{"formula": "PdGeAs2", "sg": "R-3", "xc": "r2SCAN+rVV10", "calculated density [g cm⁻³]": 7.29, "energy relative to competing phases [meV per atom]": 114, "crystal binding energy relative to isolated atoms [eV/atom]": 3.81, "DOS at the Fermi level [per eV per atom]": 0.61}
{"formula": "Mg5Be7As8", "sg": "C2/m", "xc": "r2SCAN+rVV10", "calculated density [g cm⁻³]": 3.97, "energy relative to competing phases [meV per atom]": 25, "crystal binding energy relative to isolated atoms [eV/atom]": 3.50}
{"formula": "K4CdAsP", "sg": "I4mm", "xc": "r²SCAN", "calculated density [g cm⁻³]": 2.62, "energy relative to competing phases [meV per atom]": 103, "crystal binding energy relative to isolated atoms [eV/atom]": 1.94}
{"formula": "TbInZrS5", "sg": "P2_1/c", "xc": "r²SCAN", "calculated density [g cm⁻³]": 4.90, "energy relative to competing phases [meV per atom]": 34}
{"formula": "V3AlBi", "sg": "R3m", "xc": "r2SCAN+rVV10", "calculated density [g cm⁻³]": 7.01, "energy relative to competing phases [meV per atom]": 53, "crystal binding energy relative to isolated atoms [eV/atom]": 4.38, "DOS at the Fermi level [per eV per atom]": 0.20}
{"formula": "Y7B3", "sg": "P2_1/m", "xc": "r²SCAN", "calculated density [g cm⁻³]": 4.44, "energy relative to competing phases [meV per atom]": 23, "crystal binding energy relative to isolated atoms [eV/atom]": 5.00, "DOS at the Fermi level [per eV per atom]": 0.63}
{"formula": "MnZn2", "sg": "Fd-3m", "xc": "r²SCAN", "calculated density [g cm⁻³]": 7.14, "energy relative to competing phases [meV per atom]": 7, "crystal binding energy relative to isolated atoms [eV/atom]": 2.16, "DOS at the Fermi level [per eV per atom]": 0.25}
{"formula": "CaSn2Se4F2", "sg": "P-3m1", "xc": "r²SCAN", "calculated density [g cm⁻³]": 5.06, "energy relative to competing phases [meV per atom]": 9, "crystal binding energy relative to isolated atoms [eV/atom]": 3.96}
{"formula": "trivanadium heptoxide (V3O7)", "sg": "C2/c", "xc": "r2SCAN+U", "calculated density [g cm⁻³]": 3.59, "energy relative to competing phases [meV per atom]": 1, "experiment": "density 3.58 g/cm³"}
{"formula": "thorium ditelluride (ThTe2)", "sg": "Pnma", "xc": "r2SCAN+rVV10", "calculated density [g cm⁻³]": 8.52, "energy relative to competing phases [meV per atom]": -43, "crystal binding energy relative to isolated atoms [eV/atom]": 5.17}
{"formula": "ZnAl3O5", "sg": "C2/m", "xc": "r²SCAN", "calculated density [g cm⁻³]": 4.13, "energy relative to competing phases [meV per atom]": 216, "crystal binding energy relative to isolated atoms [eV/atom]": 5.69}
{"formula": "ZrTiW2Mo2O14", "sg": "P-1", "case": "spin-restricted", "xc": "r2SCAN+rVV10", "calculated density [g cm⁻³]": 6.63, "crystal binding energy relative to isolated atoms [eV/atom]": 6.60, "DOS at the Fermi level [per eV per atom]": 0.065}
{"formula": "Rh2Sn6Ge", "sg": "P-3m1", "xc": "r²SCAN", "calculated density [g cm⁻³]": 7.51, "energy relative to competing phases [meV per atom]": 62, "crystal binding energy relative to isolated atoms [eV/atom]": 4.02, "DOS at the Fermi level [per eV per atom]": 0.26}
{"formula": "La4FeCo2NiSi4", "sg": "P-42m", "xc": "r²SCAN", "calculated density [g cm⁻³]": 6.17, "energy relative to competing phases [meV per atom]": 30, "crystal binding energy relative to isolated atoms [eV/atom]": 5.06, "DOS at the Fermi level [per eV per atom]": 0.30}
{"formula": "ScCo2Pt", "sg": "P4mm", "xc": "r²SCAN", "calculated density [g cm⁻³]": 10.31, "energy relative to competing phases [meV per atom]": 57, "crystal binding energy relative to isolated atoms [eV/atom]": 5.39, "DOS at the Fermi level [per eV per atom]": 0.60}
{"formula": "hexagonal ditungsten trinitride", "xc": "r²SCAN", "calculated density [g cm⁻³]": 12.17, "crystal binding energy relative to isolated atoms [eV/atom]": 6.25, "DOS at the Fermi level [per eV per atom]": 0.347}
{"formula": "Ag4Mn3V5S16", "sg": "P1", "xc": "r2SCAN+rVV10", "calculated density [g cm⁻³]": 4.37, "energy relative to competing phases [meV per atom]": 1, "crystal binding energy relative to isolated atoms [eV/atom]": 4.31, "DOS at the Fermi level [per eV per atom]": 0.31}
{"formula": "Zr2GeO6", "sg": "P-1", "xc": "r²SCAN", "calculated density [g cm⁻³]": 5.99, "energy relative to competing phases [meV per atom]": 13, "crystal binding energy relative to isolated atoms [eV/atom]": 6.69}
{"formula": "Sr2CaH6", "sg": "P2_1/c", "xc": "r²SCAN", "calculated density [g cm⁻³]": 2.96, "crystal binding energy relative to isolated atoms [eV/atom]": 2.84}
{"formula": "ScW", "sg": "P2/c", "xc": "r²SCAN", "calculated density [g cm⁻³]": 9.31, "energy relative to competing phases [meV per atom]": 171, "crystal binding energy relative to isolated atoms [eV/atom]": 5.83, "DOS at the Fermi level [per eV per atom]": 0.77}
{"formula": "Hf2TiO5", "sg": "Amm2", "xc": "r2SCAN+U", "calculated density [g cm⁻³]": 7.40, "energy relative to competing phases [meV per atom]": 306, "DOS at the Fermi level [per eV per atom]": 0.28}
{"formula": "Mn3Al2SiO10(OH)2", "sg": "Pm", "xc": "r2SCAN+rVV10", "calculated density [g cm⁻³]": 4.54, "crystal binding energy relative to isolated atoms [eV/atom]": 5.44}
{"formula": "Fe2Pt3Si", "sg": "C2/m", "xc": "r²SCAN", "calculated density [g cm⁻³]": 14.30, "energy relative to competing phases [meV per atom]": 164, "crystal binding energy relative to isolated atoms [eV/atom]": 5.52, "DOS at the Fermi level [per eV per atom]": 0.46}
{"formula": "LaYIrO5", "sg": "C2/m", "xc": "r²SCAN", "calculated density [g cm⁻³]": 7.43, "energy relative to competing phases [meV per atom]": 78, "crystal binding energy relative to isolated atoms [eV/atom]": 6.34}